First-principles data

At the DFT (PBEsol) level, a random distribution of Nb on the Al sublattice of Al₃Nb (I4/mmm) (D0₂₂ structure, 3.1 defects per 100 lattice sites, i.e. 4% of the Al sublattice) shows a crystallographic density Dx of 4.76 g/cc and a volume change relative to the perfect crystal with the same number of lattice sites (uncertainty at least 0.5 percentage points) of 1.2 %. According to r2SCAN+rVV10, monoclinic (P21/c) ZrO2 with Gd on 6.25% of the cation sites and Nb on 6.25% of the cation sites (stress-free, one quasi-random Zr28Gd2Nb2O64 cell) has a volumetric mass density of 6.010 g/cc and an effective frequency of the polar phonons of 338 1/cm. According to DFT (PBEsol), randomly located hydrogen interstitial defects (H_i) in Ta (Im-3m) (6.0 defects per 100 lattice sites) has a crystallographic density Dx of 17.0 g/cc and a volume change relative to the perfect crystal with the same number of lattice sites (uncertainty at least 0.5 percentage points) of 1.0 %. According to rev-vdW-DF2, solid C6H16Cl2GeN2 (SMILES CN(C)CC[N+](C)(C)[Ge-]([Cl])[Cl]) (molecular solid, space group: P21/c, formula units per primitive cell: 4) has a mass per unit volume of 1.599 g/cc and a length of the unique-axis lattice vector of 15.211 Å. According to r2SCAN+rVV10, Ba-doped, O-deficient tetragonal HfO₂ (P42/nmc) with Ba on 6.25% of cation sites and compensating vacancies on 3.12% of O sites (lattice-matched to the polar phase's (001) plane under +2% biaxial strain, own minimum-energy orientation, cation disorder from a single Hf₃₀Ba₂O₆₂ SQS) (remark: the tetragonal cell is distorted, and is tetragonal only on average) has a volumetric mass density of 9.885 g/cc and an effective frequency of the polar phonons of 250 1/cm. According to r2SCAN+rVV10, calcium- and silicon-codoped wurtzite AlN, with 16.7% and 16.7% of cation sites occupied, respectively ((0001) thin film under -2% biaxial strain, one quasirandom Al₃₂Ca₈Si₈N₄₈ supercell) has a volumetric mass density of 3.326 g/cc, an effective frequency of polar phonons polarised perpendicular to c of 622 1/cm and an effective polar phonon frequency along the c axis of 532 1/cm. At the r2SCAN+rVV10 level, polar orthorhombic (Pca21) Hf0.5Zr0.5O2 with Ba on 3.12% of the cation sites and compensating vacancies on 1.56% of the O sites ((111) film at +1% biaxial strain, one quasi-random Zr16Hf15BaO63 cell) shows a volumetric mass density of 8.013 g/cc and an effective frequency of the polar phonons of 293 1/cm. At the r2SCAN+rVV10 level, monoclinic (P21/c) ZrO2 with C on 3.12% of the cation sites (stress-free, one quasi-random Zr31CO64 cell) shows a volumetric mass density of 5.700 g/cc and an effective frequency of the polar phonons of 355 1/cm. At the r2SCAN+rVV10 level, P42/nmc ZrO₂ containing 3.12 cation% Al, 3.12 cation% Sc and compensating vacancies on 1.56% of O sites (fully relaxed Zr₃₀AlScO₆₃ supercell, one special quasi-random structure) shows a volumetric mass density of 5.950 g/cc and an effective frequency of the polar phonons of 219 1/cm. At the rev-vdW-DF2 level, solid Ga2(C7H17N2O)2(Me)4 (C7H17N2O has SMILES CN(C)CC([O-])CN(C)C) (molecular crystal, space group P-1, 1 formula unit per primitive cell, hypothetical packing copied from the In analogue, an ordered model of a disordered crystal) shows a mass per unit volume of 1.349 g/cc. According to r2SCAN+rVV10, wurtzite ZnO with 25% Cd on the cation sublattice ((0001) thin film under -1% biaxial strain, one quasirandom Zn₃₆Cd₁₂O₄₈ supercell) has a volumetric mass density of 6.163 g/cc, an effective frequency of polar phonons polarised perpendicular to c of 390 1/cm and an effective polar phonon frequency along the c axis of 374 1/cm. At the rev-vdW-DF2 level, solid Ti(C5H4tBu)2Cl2 (molecular crystal, space group P21, 2 formula units per primitive cell) shows a mass per unit volume of 1.386 g/cc and a length of the unique-axis lattice vector of 12.666 Å. At the r2SCAN+rVV10 level, monoclinic (P21/c) HfO2 with Sm on 6.25% of the cation sites and compensating vacancies on 1.56% of the O sites (stress-free, one quasi-random Hf30Sm2O63 cell) shows a volumetric mass density of 9.895 g/cc and an effective frequency of the polar phonons of 339 1/cm. According to rev-vdW-DF2, solid Zr(C5H5)2Cl2 (molecular crystal, space group P-1, 4 formula units per primitive cell) has a mass per unit volume of 1.863 g/cc and a Γ-point frequency of the lowest optical branch of 25 1/cm. At the r2SCAN+rVV10 level, vacancy-compensated Mg-doped wurtzite GaN (Mg on 6.25% of cation sites, vacancies on 2.08% of N sites) (fully relaxed Ga₄₅Mg₃N₄₇ supercell, one special quasi-random structure) shows a volumetric mass density of 5.832 g/cc, an effective frequency of polar phonons polarised perpendicular to c of 550 1/cm and an effective polar phonon frequency along the c axis of 525 1/cm. According to DFT (PBEsol), amorphous W65C35 (melt-quenched) (remark: some light atoms bonded to each other; a learned potential made the glass) has a density d of 16.6 g/cc. According to r2SCAN+rVV10, the P21/c monoclinic phase of Hf₀.₅Zr₀.₅O₂ with Sc dopants at 6.25% of cation sites and charge-neutralizing O vacancies at 1.56% of sites (lattice-matched to the polar phase's (111) plane under 0% biaxial strain, own minimum-energy orientation, cation disorder from a single Hf₁₅Zr₁₅Sc₂O₆₃ SQS) (remark: the monoclinic phase is strongly distorted) has a volumetric mass density of 7.591 g/cc and an effective frequency of the polar phonons of 284 1/cm. According to r2SCAN+rVV10, Ca-doped, O-deficient tetragonal ZrO₂ (P42/nmc) with Ca on 3.12% of cation sites and compensating vacancies on 1.56% of O sites (lattice-matched to the polar phase's (001) plane under -1% biaxial strain, own minimum-energy orientation, cation disorder from a single Zr₃₁CaO₆₃ SQS) has a volumetric mass density of 6.018 g/cc and an effective frequency of the polar phonons of 224 1/cm. According to r2SCAN+rVV10, baddeleyite-type (P21/c) Hf₀.₇₅Zr₀.₂₅O₂ with 6.25% of O sites left empty and no charge compensation of the vacancies (fully relaxed Hf₂₄Zr₈O₆₀ supercell, one special quasi-random structure) has a volumetric mass density of 9.090 g/cc and an effective frequency of the polar phonons of 354 1/cm. At the DFT (PBEsol) level, randomly located aluminum vacancy defects (V_Al) in RhAl (Pm-3m) (concentration 12% on the aluminum sublattice, 6.1 per 100 sites overall) shows a crystallographic density Dx of 8.25 g/cc and a volume change relative to the perfect crystal with the same number of lattice sites (uncertainty at least 0.5 percentage points) of -2.8 %. At the r2SCAN+rVV10 level, wurtzite Al₀.₈₃Sc₀.₁₇N with 8.33% Lu on the cation sublattice (fully relaxed Al₃₆Sc₈Lu₄N₄₈ supercell, one special quasi-random structure) shows a volumetric mass density of 4.110 g/cc, an effective frequency of polar phonons polarised perpendicular to c of 619 1/cm and an effective polar phonon frequency along the c axis of 516 1/cm. According to r2SCAN+rVV10, monoclinic (P21/c) ZrO2 with Sc on 6.25% of the cation sites and compensating vacancies on 1.56% of the O sites (clamped to the polar phase's (001) plane at -1% biaxial strain, in its own lowest orientation, one quasi-random Zr30Sc2O63 cell) has a volumetric mass density of 5.789 g/cc and an effective frequency of the polar phonons of 361 1/cm. At the r2SCAN+rVV10 level, wurtzite AlN with 16.7% Sc on the cation sublattice ((0001) thin film under +1% biaxial strain, one quasirandom Al₄₀Sc₈N₄₈ supercell) shows a volumetric mass density of 3.303 g/cc, an effective frequency of polar phonons polarised perpendicular to c of 631 1/cm and an effective polar phonon frequency along the c axis of 534 1/cm. According to r2SCAN+rVV10, polar orthorhombic (Pca21) ZrO2 with Al on 6.25% of the cation sites, compensating vacancies on 1.56% of the O sites and uncompensated vacancies on 3.12% of the O sites (stress-free, one quasi-random Zr30Al2O61 cell) has a volumetric mass density of 5.869 g/cc and an effective frequency of the polar phonons of 299 1/cm.